DFT results

According to r2SCAN meta-GGA, monoclinic InVO4 in C2/m has a static dielectric constant of 9.6.
According to HSE06 hybrid DFT, Li2ClI in I-42d has a computed smallest direct gap of 5.507 eV.
At the rev-vdW-DF2 level, Ba3As2 in P-3m1 shows a formation energy of -1.11 eV per atom.
According to DFT (PBEsol), MnPd3 in R-3m has a magnetic moment of 1.10 μB per atom.
At the GFN1-xTB (tight binding) level, InGa2Al2P5 in I-4m2 shows a shear modulus (Hill average) of 35.67 GPa, a Young's modulus (Hill average) of 91.71 GPa, an elastic constant C11 of 124.6 GPa, an elastic constant C12 of 33.28 GPa, an elastic constant C13 of 55.97 GPa and an elastic constant C33 of 102.2 GPa.
According to SCAN, Y3IrZn2Al3 in P-62m (remark: doubtful: it includes the strain energy of another functional's geometry) has a formation energy of -0.75 eV per atom.
At the evGW0@PBEsol level, BaVPO6 in P312 shows a computed band gap of 3.94 eV.
According to DFT (PBEsol), K2AuCuS2 in C2/m has a lowest optical phonon at the zone centre (negative if imaginary) of 36.45 cm⁻¹, a mean electronic relative permittivity of 5.357 and a long-wavelength refractive index (mean over directions) of 2.314.
At the DFT-LDA level, Sc2In2YN5 in R3m shows a volume of 12.1 Å³ per atom.
At the r2SCAN meta-GGA level, Nb2PtAu in P4/mmm shows a resistivity from phonons at 300 K (in the basal plane) of 13.35 μΩ cm, a resistivity from phonons at 300 K (along c) of 17.67 μΩ cm, an electron-phonon coupling constant λ of 0.481 and an electrons' mean free path at 300 K of 7.232 nm.
At the PET-OMat-S (machine-learned potential) level, CaPd2P2 in P4/mmm shows a formation energy of -0.84 eV per atom.
At the HISS level, BeHg2TeSe2 in Cmc2_1 shows a hole mass (harmonic mean over directions) of 0.226 m_e and an energy of mixing from BeHg2Te3 and BeHg2Se3 in the Cmc21 structure of 16.15 meV/atom.
At the PET-OMat-S (machine-learned potential) level, Pt3Te2 in R32 shows a formation energy of -0.23 eV per atom.
At the rMGGAC level, Pt4S3Se5 in P3m1 ((0001) plane strained biaxially by +1%) shows a computed smallest direct gap of 0.848 eV.
At the DFT (PBEsol) level, CaMgAu2Al in F222 shows a density of states within about 0.4 eV of the Fermi level of 0.465 states/eV per atom.
At the r2SCAN meta-GGA level, FePt2Ni in P4/mmm ((001) plane strained biaxially by +0.5%) shows a strain normal to the (001) plane of -0.588 %.